First-principles data

According to PBEsol, AuIrMo in #11 (on the lattice of MoIrNi) has a mean density of states in a window of roughly ±0.2 eV centred on EF of 0.553 states/eV per atom, an isotropic shear modulus μ (Hill approximation) of 188.2 GPa, a modulus of elasticity (Hill average) of 505.9 GPa, a polycrystalline Poisson's ratio ν (Hill average) of 0.344, a longitudinal acoustic velocity (polycrystalline average) of 6.237 km/s and a polycrystalline transverse sound velocity of 3.044 km/s.
At the r2SCAN level, VRh in Pmma shows a mean density of states in a window of roughly ±0.2 eV centred on EF of 1.337 states/eV per atom and a mean Fermi speed of 2.909 10⁵ m/s.
At the LDA level, RbTlZn2Bi2 in P-3m1 shows a mean density of states in a window of roughly ±0.2 eV centred on EF of 0.105 states/eV per atom.
According to PBEsol, AlRu₂Nb in #123 (-0.5% biaxial strain in the (100) plane) has a mean density of states in a window of roughly ±0.2 eV centred on EF of 0.313 states/eV per atom, a mean Fermi speed of 4.478 10⁵ m/s, an elastic strain energy of 1.149 meV per atom and a mean in-plane stress σ∥ (positive = tensile) of -2.227 GPa.
According to r2SCAN, Ir7Ag in Fm-3m has a mean density of states in a window of roughly ±0.2 eV centred on EF of 1.237 states/eV per atom.
At the r2SCAN level, InNi₂Co in #119 (remark: doubtful) shows a mean density of states in a window of roughly ±0.2 eV centred on EF of 1.241 states/eV per atom, a mean Fermi speed of 1.908 10⁵ m/s and a near-EF spin polarization of -72.26 %.
According to AM05, Al₂Ga₂N₃P in #8 (+2% uniaxial strain along [001]) has a mean density of states in a window of roughly ±0.2 eV centred on EF of 0.040 states/eV per atom.
At the PBEsol level, SmKO₂ in #166 (+0.75% uniaxial strain along [11-20]) shows a mean density of states in a window of roughly ±0.2 eV centred on EF of 1.587 states/eV per atom, a mean Fermi speed of 0.525 10⁵ m/s, a near-EF spin polarization of 100 %, a highest spin moment of any atom of 5.033 μB, an elastic strain energy of 0.375 meV per atom and an axial stress under uniaxial loading (tensile positive) of 1.027 GPa.
At the r2SCAN level, SnInCo in #99 (at 4 GPa) shows a mean density of states in a window of roughly ±0.2 eV centred on EF of 0.421 states/eV per atom, a near-EF spin polarization of -5.99 % and a highest spin moment of any atom of 0.932 μB.
According to HSE06, ordered Sn₀.₅Si₀.₁₂₅Ge₀.₃₇₅ in #160 (+1.5% uniaxial strain along [0001]) has a mean density of states in a window of roughly ±0.2 eV centred on EF of 0.063 states/eV per atom.
According to LDA, TlZn₂Y in #63 has a mean density of states in a window of roughly ±0.2 eV centred on EF of 0.376 states/eV per atom.
At the rSCAN level, TiKCs₂F₆ in #225 (remark: doubtful: the cells may be in different spin or electronic states, so their differences needn't come from the stated change) shows a mean density of states in a window of roughly ±0.2 eV centred on EF of 0.827 states/eV per atom.
At the PBEsol level, InSbS2 in P2/m shows a mean density of states in a window of roughly ±0.2 eV centred on EF of 0.150 states/eV per atom.
At the PBEsol level, Sn₅OTe₄ in #166 shows a mean density of states in a window of roughly ±0.2 eV centred on EF of 0.174 states/eV per atom.
At the PBEsol level, TaNb2P3 in Immm (at 3 GPa) shows a mean density of states in a window of roughly ±0.2 eV centred on EF of 0.630 states/eV per atom.
At the PBEsol level, simple cubic silicon (+1.5% biaxial strain in the (001) plane) shows a mean density of states in a window of roughly ±0.2 eV centred on EF of 0.433 states/eV per atom and a mean Fermi speed of 13.13 10⁵ m/s.
According to HSE06, SnAl₃IrY₃Ge in #174 (+1.5% uniaxial strain along [11-20]) has a mean density of states in a window of roughly ±0.2 eV centred on EF of 0.208 states/eV per atom, an elastic strain energy of 1.816 meV per atom and an axial stress under uniaxial loading (tensile positive) of 1.880 GPa.
According to vdW-DF-cx, Pt₃Te₄ in #166 (on the lattice of Pb3Te4) has a mean density of states in a window of roughly ±0.2 eV centred on EF of 0.736 states/eV per atom.
At the HSE06 level, HgZnPb₂Te₄ in #10 (at 3 GPa) shows a mean density of states in a window of roughly ±0.2 eV centred on EF of 0.152 states/eV per atom.
According to HSE06, MnS₂ (manganese disulfide) in #164 has a mean density of states in a window of roughly ±0.2 eV centred on EF of 0.081 states/eV per atom, a near-EF spin polarization of 99.78 % and a highest spin moment of any atom of 3.398 μB. In the lab, MnS2 (pyrite, Pa-3) shows an ordered moment of 5 μB (for Mn).
According to BLYP, Al₃Ru₄Ti in #123 has a mean density of states in a window of roughly ±0.2 eV centred on EF of 0.722 states/eV per atom.
At the LDA level, SnInAl₂Cu₂Sc₂ in #65 shows a mean density of states in a window of roughly ±0.2 eV centred on EF of 0.466 states/eV per atom.
At the PBEsol level, MoTiN₂ in #194 shows a mean density of states in a window of roughly ±0.2 eV centred on EF of 0.408 states/eV per atom, an isotropic shear modulus μ (Hill approximation) of 211.0 GPa, a modulus of elasticity (Hill average) of 522.5 GPa, a C11 of 559.3 GPa, a C12 of 222.2 GPa and a C13 of 173.5 GPa.
According to HSE06, TaAu in P4/mmm has a mean density of states in a window of roughly ±0.2 eV centred on EF of 0.519 states/eV per atom, a mean Fermi speed of 7.839 10⁵ m/s, an isotropic shear modulus μ (Hill approximation) of 84.87 GPa, a modulus of elasticity (Hill average) of 224.4 GPa, a C11 of 337.9 GPa and a C12 of 134.7 GPa.
At the LDA level, IrCo₂TiSi₅ in #156 (-1% biaxial strain in the (0001) plane) shows a mean density of states in a window of roughly ±0.2 eV centred on EF of 0.571 states/eV per atom.
According to PBEsol, BiEu₂Sb₂ in #71 (at 2 GPa) has a mean density of states in a window of roughly ±0.2 eV centred on EF of 1.857 states/eV per atom, a near-EF spin polarization of 81.29 % and a highest spin moment of any atom of 6.512 μB.
According to r2SCAN, IrRhGe4 in P4/mmm (on the lattice of IrRhSn4) has a mean density of states in a window of roughly ±0.2 eV centred on EF of 0.480 states/eV per atom.
According to r²SCAN+rVV10, MnNbSb in #129 has a mean density of states in a window of roughly ±0.2 eV centred on EF of 0.721 states/eV per atom.
At the HSE06 level, BiCoHf₃ in #11 shows a mean density of states in a window of roughly ±0.2 eV centred on EF of 0.579 states/eV per atom.
At the r2SCAN level, Zr3W2 in I4/mmm (+1.6% uniaxial strain along [001], other dimensions held) shows a mean density of states in a window of roughly ±0.2 eV centred on EF of 1.390 states/eV per atom, an elastic strain energy of 2.121 meV per atom and an axial stress under uniaxial loading (tensile positive) of 2.073 GPa.
According to MS2, Al₂ZnTa in #123 has a mean density of states in a window of roughly ±0.2 eV centred on EF of 0.449 states/eV per atom and a mean Fermi speed of 5.925 10⁵ m/s.
At the HSE12s+SOC level, WTa₃ in #71 (+1.8% shear strain between [100] and [010]) shows a mean density of states in a window of roughly ±0.2 eV centred on EF of 0.785 states/eV per atom, a mean Fermi speed of 5.231 10⁵ m/s, an elastic strain energy of 1.155 meV per atom and a shear stress component of 1.245 GPa.